crystal  symmetry  system  method  remark  result
InGaZnO4  P2/m  Li dopant on a Zn site paired with a F interstitial, ordered cation arrangement, net magnetization 1 μB (q = -1), 0 μB (q = -2)  r2SCAN  the pair isn't bound at some charges; from an extrapolated curve; such barriers missed their lab check, and real ones can be far lower  Marcus capture barrier (electron capture at charge -1) 0.02 eV; classical capture barrier from the configuration-coordinate curves (hole capture at charge -2) 0.02 eV; Marcus capture barrier (hole capture at charge -2) 0.00 eV
zinc-blende AlAs  F-43m  Cr on Al's site, net spin 3 μB at charge 0 and 4 μB at charge -1  HSE06  from an extrapolated curve; such barriers missed their lab check, and real ones can be far lower  classical capture barrier from the configuration-coordinate curves (electron capture at charge 0) 1.17 eV; classical capture barrier from the configuration-coordinate curves (hole capture at charge -1) 0.86 eV
Ge(100)-p(2×2) (clean, buckled dimers)  -  C atom (bonded to H, 2 C and Pt) of intact adsorbed Pt(MeCp)Me3, adsorbed at a surface density of 0.78 × 10¹⁴ per cm²  r²SCAN ΔSCF on r²SCAN+rVV10 geometries  not checked against measurements; partly dissociated, with a bond stretched by over 18%; at best metastable, as a reacted form is lower  initial-state part of the C 1s shift (relative to C bonded to H, 2 C and Pt in gaseous Pt(MeCp)Me3, 1.42, 1.43 and 2.33 Å from its heavy neighbours) 0.75 eV
α-cristobalite SiO2(101) with 4.9 single silanols per nm², then modified (OH replaced by Cl: 1.2 per nm²)  -  recoil ejection of Si from the surface, Si recoil perpendicular to and away from the surface, site 2.77 Å below the outermost atom, 4 Si–O surface bonds, cell area 1.63 nm², 0 K  r²SCAN molecular dynamics  not checked against measurements; it probably has to squeeze past another atom  threshold recoil energy 29.7 eV; ratio of the threshold recoil energy to the frozen-atom removal energy 1.38
monoclinic ZrO2  -  Nb dopant on a Zr site paired with a H interstitial, ground-state configuration in each charge state  DD-r²SCAN  the supercell may bias an open shell's anisotropy; not checked against measurements  slope of the formation energy with tensile biaxial strain in the (001) plane (charge +1, Fermi level at the valence band top) 3 meV/%; slope of the formation energy with tensile strain under uniaxial stress along [100] (charge +1, Fermi level at the valence band top) 37 meV/%
uncovered (0001) face of ruthenium  -  band of the antisymmetric C-H stretch of CH2 bonded to N and Ru (one mode per cell) at the reacting site after the step NMe2* → MeN=CH2* + H* (earlier: NMe2 is adsorbed alone), in-plane cell area of 1.0 nm²  rev-vdW-DF2  such values missed their lab check in r2SCAN+rVV10; the product may have lower forms  harmonic wavenumber 2918 cm-1
Si vacancy near the interface of a HfO2/SiO2 stack on Si(110)  -  in Si, 6.5 Å from interface 1 (upper Si(110) face in contact with SiO2), site coordinated by 4 Si  HSE06  one site in one model; a nearby site is lower; a lower state of another sort isn't counted; this method missed its lab check  transition level above valence band of Si (-1/-2) 0.95 eV; transition level below conduction band of Si (-1/-2) 0.18 eV; transition level above valence band of amorphous SiO2 (-1/-2) 4.50 eV; transition level below conduction band of amorphous SiO2 (-1/-2) 2.97 eV; transition level above valence band of amorphous HfO2 (-1/-2) 3.82 eV; transition level below conduction band of amorphous HfO2 (-1/-2) 1.73 eV
the reaction CH2CHCHCH2* + O* → CH2CHCHCH* + OH* on Ir(100)  -  -  RPBE//rev-vdW-DF2  -  activation barrier from the separately adsorbed reactants 1.12 eV
Ru2Al3  I4/mmm  Ga dopant on a Ru site, rich limits from the elemental reference phases or the onset of spontaneous vacancy formation, neglecting secondary compound phases  optB86b-vdW on r²SCAN geometries  not checked against measurements  solution energy (Ru-rich, Ga from bulk Ga) 1.75 eV; solution energy (Al-rich, Ga from bulk Ga) 0.08 eV
dissociative attachment process e + MoCl5(NH2) → Cl⁻ + MoCl4(NH2) in the gas phase  -  -  CCSD(T)//ωB97X-D3(BJ)  not checked against measurements; some of this molecule's thresholds have a large triples correction  thermochemical threshold energy at 0 K -2.30 eV
amorphous oxide of In and Ga in the atomic ratio 3:1  -  O atom (bonded to 2 In and 1 Ga; 3.54 Å from the defect) at interstitial H (charge -1; as a hydroxyl; nearest metals Ga at 2.7 Å, Ga at 2.7 Å, In at 2.8 Å, In at 2.8 Å and Ga at 3.2 Å)  HSE06 on r²SCAN geometries  such values missed their lab check; a learned potential made the glass; metals trap two of the electrons, and in HSE06 such forms are almost never as stable as charge +1; includes a lasting rearrangement of the glass  quadrupole coupling C_Q of ¹⁷O 4.89 MHz
isolated Pt adatom on Au(111) at an A step (square microfacet)  -  -  transition-state theory on r²SCAN+rVV10  this method missed its lab check on barriers  rate per path of descending the step by a hop (25 °C) 2.6 s⁻¹; rate per path of descending the step by a hop (100 °C) 630 s⁻¹; rate per path of descending the step by a hop (250 °C) 330000 s⁻¹; rate per path of descending the step by a hop (400 °C) 1.1e+07 s⁻¹
AlN  -  Al self-interstitial, total magnetic moment 1 μB for q = +2 and 0 μB for q = +1  HISS + one-dimensional multiphonon theory with HSE06 coupling  one charge is never the lowest (negative U); other routes probably dominate; such values missed their lab check badly, and real capture can be far faster  direct multiphonon capture cross-section at 300 K (electron capture at charge +2) 2.3e-17 cm²
Ti-doped polar orthorhombic ZrO2 (Pca2₁) with Ti on 12.5% of cation sites  -  ε = +2% (biaxial), (111) film, Zr28Ti4O64 SQS supercell, uniform P reversal along the tetragonal-mediated path  PBEsol  the same calculation in r2SCAN+rVV10 missed its lab check; the polar phase is strongly distorted; real films switch at far lower fields  intrinsic coercive field from the path's steepest slope (forward) 5.9 MV/cm; intrinsic coercive field from the path's steepest slope (backward) 6.3 MV/cm
fluorinated m-HfO2(001) with 7.6 bridging F/nm²  -  C atom (bonded to 2 H and C, and to Hf of the surface) of intact adsorbed C2H4, adsorbed at a surface density of 0.95 × 10¹⁴ per cm²  r²SCAN ΔSCF on r²SCAN+rVV10 geometries  its lab check passed, but had no case like this; one of several forms of this termination; the surface is metastable, as it has a lower form  core-level C 1s binding energy (from the vacuum level of the adsorbate-free surface, calibrated to one measured line) 290.56 eV
near-interfacial germanium vacancy in a SiO2/Si0.5Ge0.5 heterostructure ((001) orientation, Si0.5Ge0.5 strained to match Si)  -  distance into Si0.5Ge0.5 from interface 2: 9.1 Å, first coordination shell of 2 Ge and 2 Si  TASK  one site in one model; shallow levels aren't counted; a nearby site is lower; a lower state of another sort isn't counted  stable charge with the Fermi level at the VBM of Si0.5Ge0.5 0.00 e; stable charge with the Fermi level at the CBM of Si0.5Ge0.5 -2 e